Simulation summary

Na at the Σ9 (114)[1-10] symmetric tilt grain boundary in bcc Mo, one solute atom per 0.84 nm² by GGA-PBEsol (remark: the same calculation in r2SCAN missed its lab check) → solute segregation energy to the lowest-energy site from a substitutional site in bulk Mo (negative if bound) -1.59 eV